Formula	Case	Functional	Remark	Equilibrium charge state over the entire bandgap of amorphous ZrO₂ [e]
Zr_Al point defect close to the interface of amorphous ZrO₂ on amorphous Al₂O₃	2.0 Å from interface 1 in a-Al₂O₃, coordinated by 5 O	hybrid DFT (HSE06)	one site in one model; shallow levels aren't counted	1